crystal  case  functional  remark  result
vapor-phase SiF2 insertion into a bond of SiBr4 producing SiBr3SiBrF2  -  CCSD(T)//ωB97X-D3(BJ)  -  enthalpy change from reactants to products at 298 K -139.0 kJ/mol
gas-phase protolysis Pt(MeCp)(CH3)2(NH2) + NH3 → Pt(MeCp)(CH3)(NH2)2 + CH4  -  r2SCAN-D4//ωB97X-D3(BJ)  the same calculation in ωB97M-V missed its lab check on transition metals' reaction enthalpies  enthalpy change from reactants to products at 298 K 21.7 kJ/mol
gas-phase formation of InCl2F and SiClF3 from InCl3 and SiF4 via ligand exchange  -  CCSD(T)//ωB97X-D3(BJ)  not checked against measurements  enthalpy change from reactants to products at 298 K 116.5 kJ/mol
gas-phase abstraction by CH3 from Ir(EtCp)(CO)2, giving Ir(cyclo[C(CHCH3)CHCHCHCH])(CO)2 and CH4  -  PBE0-D3(BJ)//ωB97X-D3(BJ)  the same calculation in ωB97M-V missed its lab check on transition metals' reaction enthalpies  enthalpy change from reactants to products at 298 K -72.9 kJ/mol
protonolysis reaction WCl3F2(g) + HF(g) → WCl2F3(g) + HCl(g)  -  PW6B95-D3(BJ)//ωB97X-D3(BJ)  the same calculation in ωB97M-V missed its lab check on transition metals' reaction enthalpies; strong spin-orbit coupling is left out  enthalpy change from reactants to products at 298 K -3.0 kJ/mol
protonolysis reaction HfCl2F2(g) + HF(g) → HfClF3(g) + HCl(g)  -  ωB97M-V//ωB97X-D3(BJ)  this method missed its lab check on transition metals' reaction enthalpies  enthalpy change from reactants to products at 298 K -24.3 kJ/mol; Gibbs free energy of reaction at 100 °C and 1 bar -24.3 kJ/mol; Gibbs free energy of reaction at 200 °C and 1 bar -24.4 kJ/mol; Gibbs free energy of reaction at 300 °C and 1 bar -24.6 kJ/mol; Gibbs free energy of reaction at 400 °C and 1 bar -24.7 kJ/mol
the gas-phase reaction Ru(cyclo[CHCHCHCHN])(EtCp) + C6H5OH → Ru(OC6H5)(cyclo[CHCHCHCHN]) + EtCpH  second reactant: a molecular model of a phenolic hydroxyl; surface modeled: an oxidised carbon mask, or a resist; EtCpH: 1-ethylcyclopentadiene  ωB97M-V//ωB97X-D3(BJ)  not checked against measurements; the new group bends back onto the metal, which a surface may not allow  enthalpy change from reactants to products at 298 K 235.9 kJ/mol; Gibbs free energy of reaction at 100 °C and 1 bar 229.7 kJ/mol; Gibbs free energy of reaction at 200 °C and 1 bar 228.4 kJ/mol; Gibbs free energy of reaction at 300 °C and 1 bar 227.3 kJ/mol; Gibbs free energy of reaction at 400 °C and 1 bar 226.2 kJ/mol
gas-phase reaction of Rh(hfac)(CO) with CH3CH2I to give Rh(C2H5)(hfac)I(CO)  hfac: hexafluoroacetylacetonate  r2SCAN-D4//ωB97X-D3(BJ)  the same calculation in ωB97M-V missed its lab check on transition metals' reaction enthalpies  enthalpy change from reactants to products at 298 K -194.7 kJ/mol
the gas-phase addition MoO2(acac)2 + NH3 → Mo(NH2O)(acac)2(OH)  acac: acetylacetonate  ωB97M-V//ωB97X-D3(BJ)  not checked against measurements  enthalpy change from reactants to products at 298 K 144.9 kJ/mol; Gibbs free energy of reaction at 100 °C and 1 bar 196.7 kJ/mol; Gibbs free energy of reaction at 200 °C and 1 bar 211.0 kJ/mol; Gibbs free energy of reaction at 300 °C and 1 bar 225.3 kJ/mol; Gibbs free energy of reaction at 400 °C and 1 bar 239.4 kJ/mol
the gas-phase abstraction Ta(CH3)3Cl2 + CH3 → Ta(CH3)3Cl + CH3Cl  -  PBE0-D3(BJ)//ωB97X-D3(BJ)  the same calculation in ωB97M-V missed its lab check on transition metals' reaction enthalpies; strong spin-orbit coupling is left out  enthalpy change from reactants to products at 298 K 69.3 kJ/mol
vapor-phase protolysis SiH3N(CH3)2 + CH3CH2OH -> SiH2(N(CH3)2)(OCH2CH3) + H2  -  ωB97M-V//ωB97X-D3(BJ)  -  enthalpy change from reactants to products at 298 K -106.3 kJ/mol; Gibbs free energy of reaction at 100 °C and 1 bar -84.7 kJ/mol; Gibbs free energy of reaction at 200 °C and 1 bar -78.5 kJ/mol; Gibbs free energy of reaction at 300 °C and 1 bar -72.5 kJ/mol; Gibbs free energy of reaction at 400 °C and 1 bar -66.6 kJ/mol
the gas-phase silylation Co(Me-amd)2 + SiH4 → Co(Me-amd)(SiH3) + HMe-amd  HMe-amd: N,N'-dimethylacetamidine, Me-amd: N,N'-dimethylacetamidinate  ωB97M-V//ωB97X-D3(BJ)  not checked against measurements  enthalpy change from reactants to products at 298 K 117.6 kJ/mol; Gibbs free energy of reaction at 100 °C and 1 bar 93.0 kJ/mol; Gibbs free energy of reaction at 200 °C and 1 bar 85.8 kJ/mol; Gibbs free energy of reaction at 300 °C and 1 bar 78.6 kJ/mol; Gibbs free energy of reaction at 400 °C and 1 bar 71.3 kJ/mol
the gas-phase protolysis ReF6 + CH3OH → Re(CH3O)F5 + HF  -  ωB97M-V//ωB97X-D3(BJ)  this method missed its lab check on transition metals' reaction enthalpies; strong spin-orbit coupling is left out  enthalpy change from reactants to products at 298 K -45.5 kJ/mol; Gibbs free energy of reaction at 100 °C and 1 bar -41.5 kJ/mol; Gibbs free energy of reaction at 200 °C and 1 bar -40.3 kJ/mol; Gibbs free energy of reaction at 300 °C and 1 bar -39.1 kJ/mol; Gibbs free energy of reaction at 400 °C and 1 bar -38.0 kJ/mol
the gas-phase ligand exchange ScHBr2 + BH3 → ScH2Br + BH2Br  -  r2SCAN-D4//ωB97X-D3(BJ)  not checked against measurements  enthalpy change from reactants to products at 298 K 142.5 kJ/mol
H2S oxidative addition at the (acac)Rh fragment to form (acac)RhH(SH) in the gas phase  acac: acetylacetonate  ωB97M-V//ωB97X-D3(BJ)  this method missed its lab check on transition metals' reaction enthalpies; a ground state's spin is unsure  enthalpy change from reactants to products at 298 K -129.1 kJ/mol; Gibbs free energy of reaction at 100 °C and 1 bar -68.1 kJ/mol; Gibbs free energy of reaction at 200 °C and 1 bar -51.4 kJ/mol; Gibbs free energy of reaction at 300 °C and 1 bar -34.9 kJ/mol; Gibbs free energy of reaction at 400 °C and 1 bar -18.5 kJ/mol
gas-phase reaction Hf(CH3O)(MeCp)2(CH3) + cyclo[CH2SiH2CH2SiH2] → Hf(CH2SiH2CH2SiH2OCH3)(MeCp)2(CH3)  second reactant: a molecular model of a carbosilane ring of two Si; surface modeled: a low-k organosilicate  r2SCAN-D4//ωB97X-D3(BJ)  not checked against measurements  enthalpy change from reactants to products at 298 K -38.6 kJ/mol